Calculations on huntite-type YGa3(BO3)4 (R32) with TASK yield a calculated Eg,dir^TASK − Eg,fund^TASK of 0.16 eV.

With TASK, we obtain for wolframite-type scandium tantalate (P2/c) a calculated Eg,dir^TASK − Eg,fund^TASK of 0.00 eV.

Calculations on barium tetratitanate (Pmmn) with TASK yield a calculated Eg,dir^TASK − Eg,fund^TASK of 0.23 eV.

Calculations on CaSnO3 (R-3) with TASK yield a calculated Eg,dir^TASK − Eg,fund^TASK of 0.32 eV.

Calculations on Ag2ZnSiTe4 (I-4) with TASK yield a calculated Eg,dir^TASK − Eg,fund^TASK of 0.00 eV.

With TASK, we obtain for germanium monoxide (P2₁2₁2₁) a calculated Eg,dir^TASK − Eg,fund^TASK of 0.02 eV.

With TASK, we obtain for tetragonal barium peroxide (I4/mmm) a calculated Eg,dir^TASK − Eg,fund^TASK of 0.00 eV.

With TASK, we obtain for SrTiSi₂O₇ (Cmcm) a calculated Eg,dir^TASK − Eg,fund^TASK of 0.05 eV.

Calculations on lithium tetrachloroaluminate (P4̄2c) with TASK yield a calculated Eg,dir^TASK − Eg,fund^TASK of 0.25 eV.

With TASK, we obtain for strontium tungstate (P4/nbm) a calculated Eg,dir^TASK − Eg,fund^TASK of 0.00 eV.

Calculations on Ag₉Ge₂O₈(NO₃) (P1) with TASK yield a calculated Eg,dir^TASK − Eg,fund^TASK of 0.12 eV.

With TASK, we obtain for InGa2As3 (Cc) a calculated Eg,dir^TASK − Eg,fund^TASK of 0.00 eV.

With TASK, we obtain for NaSr₂Ge₃O₈(OH) (P1̄) a calculated Eg,dir^TASK − Eg,fund^TASK of 0.00 eV.

Calculations on CNSOF5 (P-1) with TASK yield a calculated Eg,dir^TASK − Eg,fund^TASK of 0.09 eV.

With TASK, we obtain for KLiTiO₃ (Cmcm) a calculated Eg,dir^TASK − Eg,fund^TASK of 0.08 eV.

Calculations on Hf₃GeO₈ (I4̄2m) with TASK yield a calculated Eg,dir^TASK − Eg,fund^TASK of 0.12 eV.

With TASK, we obtain for KCuO (I4/mmm) a calculated Eg,dir^TASK − Eg,fund^TASK of 0.07 eV.

Calculations on Sr2Sc2(B2O5)(BO3)2 (P-1) with TASK yield a calculated Eg,dir^TASK − Eg,fund^TASK of 0.06 eV.

Calculations on Ga₂SiS (I4̄2d) with TASK yield a calculated Eg,dir^TASK − Eg,fund^TASK of 0.23 eV.

With TASK, we obtain for Ca2HfO4 (Pbam) a calculated Eg,dir^TASK − Eg,fund^TASK of 0.00 eV.

With TASK, we obtain for CaBe2N2 (I4/mcm) a calculated Eg,dir^TASK − Eg,fund^TASK of 0.11 eV.

With TASK, we obtain for NaErTi₂O₆ (Pmn2₁) (remark: 4f levels left out) a calculated Eg,dir^TASK − Eg,fund^TASK of 0.08 eV.

With TASK, we obtain for InB3O6 (Ibam) a calculated Eg,dir^TASK − Eg,fund^TASK of 0.39 eV.

With TASK, we obtain for BaSrZnWO6 (F-43m) a calculated Eg,dir^TASK − Eg,fund^TASK of 0.27 eV.